Calculated properties

Mn₄CoPtNi₄ [P4/m, tetragonal] by DFT (PBEsol) (remark: not the ground state) => electronic DOS in a window of about ±0.2 eV centered on the Fermi energy 1.014 states/eV per atom, spin polarization near the Fermi level 33.41 %, largest on-site spin moment 2.968 μ_B
AuCu [Pm3̄m, cubic], at the lattice parameters of PdCu by GW (G0W0 from PBEsol) => electronic DOS in a window of about ±0.2 eV centered on the Fermi energy 0.267 states/eV per atom, average band velocity magnitude at EF 13.37 10⁵ m/s
Hf₃Fe₄Ga [R3̄m, rhombohedral] by hybrid DFT (HSE06) => electronic DOS in a window of about ±0.2 eV centered on the Fermi energy 0.382 states/eV per atom
V₅Ru₄Pt [P4/mmm, tetragonal] by DFT (PBEsol) => electronic DOS in a window of about ±0.2 eV centered on the Fermi energy 1.633 states/eV per atom, spin polarization near the Fermi level 9.94 %, largest on-site spin moment 0.298 μ_B
Ta₃CaN [Cmcm, orthorhombic] by SOGGA11 => electronic DOS in a window of about ±0.2 eV centered on the Fermi energy 0.562 states/eV per atom
Mg₃InSn₄ [Pmmm, orthorhombic] by DFT (r2SCAN) => electronic DOS in a window of about ±0.2 eV centered on the Fermi energy 0.410 states/eV per atom
PuRh₃ [Pm3̄m, cubic], +2.4% biaxial strain parallel to (111) by DFT (r2SCAN) => electronic DOS in a window of about ±0.2 eV centered on the Fermi energy 2.574 states/eV per atom, average band velocity magnitude at EF 1.542 10⁵ m/s, strain-induced change in total energy 16.10 meV atom⁻¹, mean in-plane stress (negative in compression) 6.470 GPa
Cs2AgSiBr5Cl [I4mm] by DFT (PBEsol) => electronic DOS in a window of about ±0.2 eV centered on the Fermi energy 0.119 states/eV per atom, modulus of rigidity (Hill average) 13.44 GPa, E_VRH 35.08 GPa, C11 48.27 GPa, C12 26.01 GPa, C13 19.64 GPa
ZrRh4Ga3 [R-3m], -2% biaxial strain in the (0001) plane by DFT (r2SCAN) => electronic DOS in a window of about ±0.2 eV centered on the Fermi energy 0.483 states/eV per atom, strain-induced change in total energy 11.07 meV atom⁻¹, mean in-plane stress (negative in compression) -5.909 GPa
Sc₂PtCu₂ [I4/mmm, tetragonal] by SOGGA => electronic DOS in a window of about ±0.2 eV centered on the Fermi energy 0.387 states/eV per atom
Mn6NiBi2 [P-62m], -3% biaxial strain in the (10-10) plane, other dimensions held by optB88-vdW => electronic DOS in a window of about ±0.2 eV centered on the Fermi energy 0.552 states/eV per atom, largest on-site spin moment 3.747 μ_B
TiGa₂ [Cmmm, orthorhombic], uniaxial strain ∥ [010]: -2.4% by DFT (r2SCAN) => electronic DOS in a window of about ±0.2 eV centered on the Fermi energy 0.352 states/eV per atom, strain-induced change in total energy 5.052 meV atom⁻¹, uniaxial tensile stress (negative in compression) -4.096 GPa
NiAgCu₂Al₆ [P3m1, trigonal] by r²SCAN+rVV10 => electronic DOS in a window of about ±0.2 eV centered on the Fermi energy 0.257 states/eV per atom
WTa₅Al₂ [P4̄m2, tetragonal] by hybrid DFT (HSE06) => electronic DOS in a window of about ±0.2 eV centered on the Fermi energy 1.105 states/eV per atom
Cs₂Cd₂AsBi [P4mm, tetragonal] by revTPSS => electronic DOS in a window of about ±0.2 eV centered on the Fermi energy 0.072 states/eV per atom
CrV₃P₄ [Pm, monoclinic], +1% biaxial strain parallel to (001) by DFT (PBEsol) => electronic DOS in a window of about ±0.2 eV centered on the Fermi energy 0.560 states/eV per atom, strain-induced change in total energy 2.283 meV atom⁻¹, mean in-plane stress (negative in compression) 2.922 GPa
Co4Cu3 [I4/mmm] by DFT (r2SCAN) => electronic DOS in a window of about ±0.2 eV centered on the Fermi energy 0.620 states/eV per atom, spin polarization near the Fermi level -57.88 %, largest on-site spin moment 1.802 μ_B
MgTaIr₂ [Fm3̄m, cubic] by N12 => electronic DOS in a window of about ±0.2 eV centered on the Fermi energy 0.904 states/eV per atom, average band velocity magnitude at EF 3.110 10⁵ m/s
Ir₂CuAl₄ [R3̄m, rhombohedral], +1.5% biaxial strain in (0001), no Poisson relaxation by DFT (r2SCAN) => electronic DOS in a window of about ±0.2 eV centered on the Fermi energy 0.234 states/eV per atom, strain-induced change in total energy 8.667 meV atom⁻¹, mean in-plane stress (negative in compression) 6.176 GPa
WC-type niobium(III) nitride, shear strain of +1.5% between the [11̄00] and [0001] directions by hybrid DFT (HSE06) => electronic DOS in a window of about ±0.2 eV centered on the Fermi energy 0.027 states/eV per atom, strain-induced change in total energy 1.863 meV atom⁻¹, shearing stress (τ) 3.726 GPa
Ta (elemental tantalum) [Pm3̄n, cubic] by DFT (r2SCAN) => electronic DOS in a window of about ±0.2 eV centered on the Fermi energy 0.770 states/eV per atom
FeB-type titanium monoboride, +1.2% biaxial strain parallel to (010) by hybrid DFT (HSE06) => electronic DOS in a window of about ±0.2 eV centered on the Fermi energy 0.344 states/eV per atom, strain-induced change in total energy 5.230 meV atom⁻¹, mean in-plane stress (negative in compression) 6.440 GPa
Fe₇Ir [P4/mmm, tetragonal] by DFT (r2SCAN) => electronic DOS in a window of about ±0.2 eV centered on the Fermi energy 0.546 states/eV per atom, spin polarization near the Fermi level -28.57 %, largest on-site spin moment 2.748 μ_B
Tl3GaAlSb5 [Imm2], -1.6% biaxial strain in the (010) plane by BLYP => electronic DOS in a window of about ±0.2 eV centered on the Fermi energy 0.058 states/eV per atom
TaW₇ [C2/m, monoclinic], uniaxial strain ∥ [100]: -1.6% by hybrid DFT (HSE06) => electronic DOS in a window of about ±0.2 eV centered on the Fermi energy 0.263 states/eV per atom, strain-induced change in total energy 4.894 meV atom⁻¹, uniaxial tensile stress (negative in compression) -6.625 GPa
Ta₃Ru₃Pd₂ [Pmmm, orthorhombic], -2.25% biaxial strain parallel to (100) by TPSS => electronic DOS in a window of about ±0.2 eV centered on the Fermi energy 0.735 states/eV per atom
Hf₃Al [Pm3̄n, cubic] by DFT (LDA) => electronic DOS in a window of about ±0.2 eV centered on the Fermi energy 0.984 states/eV per atom
Sc₄CSb₂ [I4/mmm, tetragonal] by HSEsol => electronic DOS in a window of about ±0.2 eV centered on the Fermi energy 0.712 states/eV per atom
Ge₂W [I4/mmm, tetragonal] by DFT (r2SCAN) => electronic DOS in a window of about ±0.2 eV centered on the Fermi energy 0.208 states/eV per atom, average band velocity magnitude at EF 4.689 10⁵ m/s
HfCo₅ [F4̄3m, cubic] by mBEEF => electronic DOS in a window of about ±0.2 eV centered on the Fermi energy 0.960 states/eV per atom, spin polarization near the Fermi level -60.89 %, largest on-site spin moment 1.887 μ_B
Ti₄MoSi₃ [Cmmm, orthorhombic], under 4 GPa pressure by rMS-RPBEl => electronic DOS in a window of about ±0.2 eV centered on the Fermi energy 0.824 states/eV per atom
CaAgBi₂ [P4/nmm, tetragonal] by WC => electronic DOS in a window of about ±0.2 eV centered on the Fermi energy 0.483 states/eV per atom